Simulation summary

Crystal & System & Functional & Remark & Nearest Ta neighbor distance of the O solute [Å] & O solute charge from Bader analysis [e] & Site volume of the O solute from Voronoi tessellation [Å3] \\
\hline
interstitial O at the coincidence interface of B20 CoSi(001) with bcc Ta(110) & energetically most stable site, one solute per 1.15 nm², matched 6:15 in surface cells, 1° rotated, Ta at 2.7% and -3.2% strain & r²SCAN & an idealized interface, with no sites tried inside the Ta; may not be fully relaxed; the host has moments that may be an artifact; the interface was relaxed in a higher electronic state & 2.01 & -1.38 & 11.3 \\